Calculated properties

r2SCAN + SOC predicts that C26H20B2Br2N4O4 (P-1) has a valence spin splitting of 0.00 meV, a valence spin splitting coefficient α of 0.00 eV Å, a conduction spin splitting of 0.00 meV and a conduction spin splitting coefficient α of 0.00 eV Å.

r2SCAN predicts that PdCuSe₄ (C2/m, no. 12) has a mean Bader charge (Cu) of 0.49 e, a mean Bader charge (Pd) of 0.28 e and a mean Bader charge (Se) of -0.19 e.

r2SCAN gives TaZrHf₂N (P4/mmm, no. 123) a volume of 17.7 Å³/atom.

r2SCAN gives CaSc6Se8 (Fm-3m) a volume of 21.9 Å³/atom.